cubic IrAl [Pm-3m, No. 221], tantalum on the iridium site | RPBE on r²SCAN geometries | atomic magnetic moment of tantalum: 0.56 μ_B